zinc-blende AlAs in F-43m, Hf substitutional on Al (Hf_Al), charge +1 by r2SCAN -> Hf-As bond length (4 nearest As atoms) 2.57 Å, Hf–As bond-stretching force constant (4 nearest As neighbours) 8.7 eV/Å²
cubic BAs in F-43m, Hf on B's site, charge +1, Hf relaxed off the site by r2SCAN -> hafnium–arsenic separation (3 closest As atoms neighbouring Hf or its initial position) 2.42 Å, k_stretch(Hf–As) for the 3 nearest As neighbouring Hf or its starting site 16.2 eV/Å², hafnium–boron separation (3 closest B atoms neighbouring Hf or its initial position) 2.67 Å, k_stretch(Hf–B) for the 3 nearest B neighbouring Hf or its starting site 1.5 eV/Å², Hf–As distance (4th nearest As among the neighbors of Hf and of its original site) 2.88 Å, longitudinal spring constant between hafnium and its 4th nearest arsenic atom among the neighbors of its relaxed and initial positions 2.4 eV/Å²
zinc-blende AsGa in F-43m, Hf substitutional on Ga (Hf_Ga), charge +1 by r2SCAN -> Hf-As bond length (4 nearest As atoms) 2.57 Å, Hf–As bond-stretching force constant (4 nearest As neighbours) 8.7 eV/Å²